DD-RSH-CAM gives a magnesium substitutional on gallium (Mg_Ga) in AlGaSb2 [P-4m2, no. 115] (ordered alloy) (remark: this method missed its lab check) an upper limit of the stable charge-state range of 0.00 e and a q_min (lowest stable charge state) of -1 e. ωB97X-D3(BJ) predicts that gaseous Cu(CH3C(O)CHC(CH2)O)(P(CH3)3) has a μ of 3.60 D. r2SCAN+rVV10 predicts that F/NiAl(110) (single adatom, bare surface) has a distance to the closest Al atom at the energetically most favorable site of 1.68 angstrom, a height above the topmost atom of the clean surface at the most stable adsorption site of 1.92 angstrom, a net atomic charge from Bader analysis at the most stable site of -0.89 e and an absolute Hirshfeld spin moment of the adatom at its most stable site of 0.00 Bohr magnetons. r²SCAN gives an O atom (bonded to 3 Ga; 2.60 Å from the defect) at an O vacancy holding one H (charge +1; as H on metal; the missing O was bonded to 3 Ga; nearest metals Ga at 1.6 Å, Ga at 2.0 Å, Ga at 3.0 Å, Ga at 3.1 Å and Zn at 3.3 Å) in amorphous Ga-Zn oxide (Ga:Zn = 5:1) (remark: not checked against measurements; a learned potential made the glass; includes a lasting rearrangement of the glass; without the cell's charged background, about 0.2 eV higher per unit of positive charge; with the core hole its sign may differ) an O 1s binding energy shift in the initial-state approximation, relative to the O mean in the pristine film of 0.47 eV and an O 1s BE shift (initial state only, same atom, defective minus pristine) of 0.19 eV. ωB97M-V//ωB97X-D3(BJ) gives gaseous Rh(CH3O)3 a multiplicity of the electronic ground state of 1. r²SCAN predicts that an O atom (neighbours Ga at 1.86 Å (which has 3 O), In at 2.13 Å (5 O), In at 2.21 Å (5 O); 1.88 Å from the defect) at an O vacancy with one H 3.6 Å away (charge -1; as H on metal; the missing O was bonded to 3 In and 1 Ga; the metals nearest to the vacant site are Ga at 1.3 Å, In at 1.7 Å, In at 2.6 Å, In at 2.6 Å and In at 3.7 Å) in amorphous indium gallium oxide with an atomic In:Ga ratio of 3:1 (remark: not checked against measurements; a learned potential made the glass; metals trap two of the electrons, and in HSE06 such forms are almost never as stable as charge +1; without the cell's charged background, about 0.2 eV higher per unit of positive charge; with the core hole its sign may differ) has an O 1s binding energy shift in the initial-state approximation, relative to the O mean in the pristine film of -0.27 eV and an O 1s BE shift (initial state only, same atom, defective minus pristine) of -0.78 eV. optB88-vdW//rev-vdW-DF2 predicts that the decomposition of adsorbed MoBr4 to adsorbed MoBr3 and adsorbed Br on silicon-terminated tetragonal MoSi2(112) with 6.5 preadsorbed bromine atoms per square nanometer (in-plane cell area 1.24 nm²) (remark: the same calculation in rev-vdW-DF2 missed its lab check on clean surfaces' barriers; the surface itself rearranges; the layer has a lower arrangement that the search missed; the saddle has no imaginary mode on a rigid slab; the layer rearranges into a higher form than its reference, and a lower one may exist; getting through the layer probably has a higher barrier) has an intrinsic activation energy of the surface step, from the adsorbed reactant of 1.77 eV. HSE gives a beryllium–iron defect pair (Be_Ga–Fe_Ga) in gallium nitride (charge 0, spin 3, about C1 symmetry, nucleus: Be with 3 N at 1.71 to 1.72 Å, part of the defect, 3.16 Å from the atom with the most spin) (remark: a state with opposed spins is lower; not HSE06's ground state) an A_iso(⁹Be) of -0.35 MHz, a ⁹Be anisotropic hyperfine parameter b (A∥ = a + 2b) of -0.25 MHz, an e²qQ/h (⁹Be) of 2.09 MHz, a quadrupolar asymmetry parameter ηQ of 0.02, a ∫(ρ↑ − ρ↓) dV over the atom's Voronoi cell of 0.020 electrons and a l = 0 projected spin population in the atom's PAW sphere of 0.001 electrons. HSE06 ΔSCF on r2SCAN geometries gives a boron–oxygen defect pair (B_N–O_N) in hexagonal boron nitride (at the measured lattice, charge -1, atom: B with 4 B at 1.54 to 1.94 Å, part of the defect) (remark: such values missed their lab check, which had only other elements) a B 1s BE shift vs. pristine crystal of -7.59 eV. r²SCAN gives a strontium–vacancy defect pair (Sr_Hf–V_O) in baddeleyite-type hafnium oxide (net charge 0, at the O lattice position having 3 Hf atoms 2.04 to 2.14 Å away) (remark: such values missed their lab check) an initial-state O 1s core-level shift (ΔBE) from pristine bulk for one atom in the shell 3.0 Å from the defect center, ranked 2nd of the shell's 3 site classes by decreasing value of 0.32 eV, an initial-state O 1s core-level binding-energy shift relative to the perfect crystal (single atom 3.0 Å from the defect center, highest value among 3 inequivalent sites at that distance) of 0.64 eV, a ΔEB(O 1s) w.r.t. perfect bulk (initial-state approx., 1 atom, 3.2 Å from defect center) of 0.09 eV, an initial-state O 1s core-level binding-energy shift relative to the perfect crystal, averaged over 2 atoms 3.3 Å from the defect center of -0.53 eV, a ΔEB(O 1s) w.r.t. perfect bulk (initial-state approx., 1 atom, 4.0 Å from defect center) of 0.10 eV and a ΔEB(O 1s) w.r.t. perfect bulk (initial-state approx., 1 atom, 5.0 Å from defect center) of 0.57 eV. LDA on r2SCAN+rVV10 geometries predicts that a shorted capacitor of polar (Pca21) Hf0.5Zr0.5O2 (001) between Ti-ended TiN(111) electrodes (8 cation planes thick, ordered alloy, rock-salt TiN strained to fit the film, abrupt single-domain model, polarization counted from cubic fluorite, with 1/6 O removed for each outermost cation at its top interface) (remark: not checked against measurements; a band edge is near the Fermi level in r2SCAN+rVV10, so carriers may spill into the film; electrons in the film probably pin an interface's barrier; such voltages were far off in lab checks, mostly with the wrong sign) has a built-in voltage Vbi (top minus bottom electron barrier, D = 0) of 0.02 V. HSE06 on r2SCAN geometries gives an O atom (bonded to 3 Ga; 3.90 Å from the defect) at an O vacancy holding one H (charge -1; as H on metal; the missing O was bonded to 1 In and 2 Ga; nearest metals Ga at 1.4 Å, Ga at 1.6 Å, In at 2.4 Å, Ga at 2.8 Å and Ga at 3.4 Å) in amorphous indium gallium oxide with an atomic In:Ga ratio of 1:5 (remark: such values missed their lab check; a learned potential made the glass; metals trap two of the electrons, and in HSE06 such forms are almost never as stable as charge +1) a NQCC C_Q for ¹⁷O of 5.17 MHz. harmonic transition-state theory on RPBE//rev-vdW-DF2 predicts that CH3CH2I(ads) → CH3CHI(ads) + H(ads) on Ru(0001) at a CH2CHCHCH2 precoverage of 2.0 nm⁻² (in-plane cell area 1.02 nm²) (remark: any barrier to entering the layer is left out; only an estimate, as no saddle converged; further bonds break past the saddle) has a log10 of the unblocked reaction probability per gas-surface encounter at 300 °C (no blocking by the layer) of -14.8. r2SCAN on r2SCAN+rVV10 geometries predicts that an O atom (in a molecule with no bond to the surface; bonded to C; accepting 2 H bonds from O) of intact adsorbed 2,2,6,6-tetramethyl-3,5-heptanedione (enol) on α-Al2O3 (0001) (hydroxylated, bridging OH: 15.3 nm⁻²) (adsorbed at an areal density of 0.73/nm²) has a net Bader charge of the oxygen atom in the ground state of -1.19 e, a Bader atomic charge q(O) in the core-hole final state, hole charge counted of -0.72 e and an increase in the adsorbate's Bader electron population with the core hole (an overestimate of the charge transfer) of 0.07. r2SCAN+rVV10 predicts that the band of the antisymmetric C-H stretch of CH3 bonded to Si (6 modes per cell) at the reacting site after the step O-H* + SiMe3(NMe2) → O-SiMe3* + HNMe2 on fully OH-passivated Si(111) (one group on each first-layer atom) (in-plane cell area of 1.2 nm²) (remark: not checked against measurements; an idealized termination; the product may have lower forms) has an infrared band strength per cell for out-of-plane polarisation of 15 km/mol. r²SCAN predicts that a knocked-on oxygen atom in IGZO (layered, Ga/Zn-ordered structure, axes b < a < c, bonded to 2 Ga and 2 Zn, 182-atom cell at 0 K, kicked about 3° off [010], 33° from pointing at a bonded neighbour, on a line that passes 0.2 Å from the O atom 3.3 Å ahead, one trajectory after a recoil of 17.2 eV) (remark: not checked against measurements; may be off, as a trajectory didn't conserve energy well; may depend on the k-points and the cell's size) has a trajectory's peak potential energy above that of the defect-free crystal of 13.26 eV. r2SCAN ΔSCF on r2SCAN+rVV10 geometries gives a C atom (bonded to 3 H and C; one of 9 alike) of intact adsorbed Ga(tBu)3 on (101) face of alpha-cristobalite SiO2 carrying 4.9 hydroxyls per square nanometre as single silanols (adsorbed at an areal density of 0.61/nm²) (remark: not checked against measurements) a core-level C 1s binding-energy shift (relative to C bonded to 3 H and C in gaseous Ga(tBu)3, a mean over 9 such atoms) of -0.66 eV, an initial-state part of the C 1s shift (relative to C bonded to 3 H and C in gaseous Ga(tBu)3, a mean over 9 such atoms) of -0.09 eV and a final-state (screening) part of the C 1s shift (relative to C bonded to 3 H and C in gaseous Ga(tBu)3, a mean over 9 such atoms) of -0.57 eV. binary-encounter-Bethe (BEB) theory on G0W0 levels//ωB97X-D3(BJ) predicts that gaseous AlF(NH2) (name: amidofluoroaluminium) (remark: not checked against measurements) has a position of the maximum in the electron ionisation cross-section of 78 eV. rev-vdW-DF2 on r2SCAN+rVV10 geometries gives the reaction B-O + CH3OH → B-OCH3 + H-O of one molecule with one B-O bond in borophosphosilicate glass with three B and two P to 14 Si (modelled as Si28B6P4O75) (at one 1.38 Å bond picked for a low transition state, with the attacked B bonded to 3 O, and the leaving O to 1 B and 1 Si at an angle of 127° to the bond) (remark: the same calculation in r2SCAN+rVV10 missed its lab check on reaction energies; the glass is a bond-switching model) a reaction energy ΔE referenced to the isolated molecule and the bare glass, negative if favorable of -0.58 eV. optB86b-vdW gives a bilayer of MoSiGeN4 (N-Ge-N-Mo-N-Si-N from the bottom) on WSi2N4 sliding from AbBcBbA BaAcAaB to AbBcBbA CbBaBbC stacking (sites lettered from the bottom, anions in capitals, strained to a common lattice) (remark: not checked against measurements) a lattice constant of 2.930 angstrom, a change in the electrostatic potential rise from the vacuum below to the vacuum above of -88.5 mV, a switchable out-of-plane polarization P_2D (half the absolute change in dipole per area) of 0.392 pC/m and a peak interlayer shear stress (out of AbBcBbA BaAcAaB stacking) of 1033 MPa. harmonic transition-state theory on RPBE//rev-vdW-DF2 predicts that the reaction Cu(hfac)(cod)* → Cu(cod)* + hfac* on Al/Cu-terminated θ-CuAl2(101) (cod: 1,5-cyclooctadiene, hfac: hexafluoroacetylacetonate) (remark: the surface itself rearranges; it probably has a faster way to split) has a log10 of the reverse rate coefficient in s⁻¹ per surface site at 300 °C, for unit coverages of the reacting species of 11.3. HSE gives the iridium interstitial (Ir_i) in gallium arsenide (charge-state-specific ground-state geometry) a ΔEf (q = -1, EF = E_VBM) at a hydrostatic volume change ΔV/V0 = -1.5% of 116 meV, a ΔEf (q = -1, EF = E_VBM) at a hydrostatic volume change ΔV/V0 = +1.5% of -116 meV, a ΔEf at -2% biaxial strain in the (001) plane, lowest-energy defect orientation, q = -1, EF = E_VBM of 30 meV, a ΔEf at +2% biaxial strain in the (001) plane, lowest-energy defect orientation, q = -1, EF = E_VBM of -375 meV, a formation energy at -1% strain under [110] uniaxial stress relative to the unstrained crystal, charge state -1, energetically most favourable orientation, Fermi level at the valence band maximum of -32 meV and a formation energy at +1% strain under [110] uniaxial stress relative to the unstrained crystal, charge state -1, energetically most favourable orientation, Fermi level at the valence band maximum of -112 meV. ωB97M-V/C-PCM//B3LYP-D4 predicts that the aqueous cleavage of the Si-Si bond of Si(OH)3-SiH2CH3 (a cluster model of carbon-doped silicon) by F⁻ (3 further explicit waters, etchant at 1 mol/L, an alternative to the lowest path found, associative path) (remark: this method missed its lab check) has an overall free-energy barrier ΔG‡ (25 °C, largest climb from the reactants or any earlier minimum) of 66.9 kJ mol⁻¹. PBE0-D4//rev-vdW-DF2 gives solid Sr(C14H23)2(thf) (C14H23 has SMILES CC(C)c1cc(C(C)C)c(C(C)C)[cH-]1) (molecular crystal, sp. gr. C2/c, Z(primitive) = 2) (remark: the same calculation in rev-vdW-DF2 missed its lab check on differences between like compounds) a ΔH_sub(298 K) of 145.9 kJ mol⁻¹.